| crystal | space group | method | remark | result |
|---|---|---|---|---|
| KInS | Cmcm, No. 63 | DFT-PBEsol | without LO-TO splitting | highest phonon wavenumber at q = 0 (without LO–TO splitting) 273 1/cm |
| Hg2Zn4SeTe5 | P3m1, No. 156 | PET-OMat-S (machine-learned potential) | - | average volume per atom 30.9 Å^3/atom |
| Zr4Ti4Ag3Au | I4mm, No. 107 | SevenNet-l3i5 (machine-learned potential) | - | bulk modulus K 114 GPa |
| Ba2SrAl2SnS9 | P-3m1, No. 164 | DFT-HSE06 | - | DOS near EF (about ±0.4 eV) 0.422 states/eV per atom |
| MnFe2PdCo2 | P4mm | SevenNet-l3i5 (machine-learned potential) | - | average volume per atom 12.2 Å^3/atom |
| C14H12Cl6Si2 | P-1, No. 2 | HSE06+D3 | doubtful | harmonic mean of the directional hole effective masses 4.907 m₀ |
| Zr3VSe8 | R-3m, No. 166 | rVV10 | - | bulk modulus K 34 GPa |
| CoPt3 | I4/mmm, No. 139 | PET-OMat-S (machine-learned potential) | - | elastic tensor component C44 93.39 GPa; VRH Poisson's ratio 0.344; polycrystalline longitudinal sound velocity 4.130 km/s; isotropic aggregate VS 2.013 km/s; θD from the mean sound velocity 275.2 K |
| Fe2Cu4InGa | P4/mmm | PBEsol+SOC | - | calculated electronic band gap 0.00 eV |
| HgCu4S5 | I-4 | SevenNet-0 (machine-learned potential) | without LO-TO splitting | highest phonon wavenumber at q = 0 (without LO–TO splitting) 287 1/cm |
| CuAgBiO3 | Pc, No. 7 | DFT-PBEsol | - | formation energy per atom -0.65 eV atom⁻¹ |
| ordered Ga0.25Al0.75N | P-43m, No. 215 | DFT-PBEsol | doubtful | harmonic mean of the directional hole effective masses 0.628 m₀ |
| CaAg6Sn2 | P4/mmm, No. 123 | HSEsol+SOC | - | average volume per atom 20.9 Å^3/atom |
| LiAgCrO4 | I-4 | MACE-MPA-0 (machine-learned potential) | - | bulk modulus K 32 GPa |
| Fe5SnAl4 | P4/mmm, No. 123 | SevenNet-l3i5 (machine-learned potential) | - | formation energy per atom -0.29 eV atom⁻¹ |
| VFe2Ni5 | I4/mmm, No. 139 | PET-OMat-S (machine-learned potential) | - | VRH shear modulus G 87.95 GPa; aggregate Young's modulus Y (VRH) 226.1 GPa; elastic tensor component C11 313.2 GPa; elastic tensor component C12 59.90 GPa; elastic tensor component C13 141.0 GPa; elastic tensor component C33 276.0 GPa |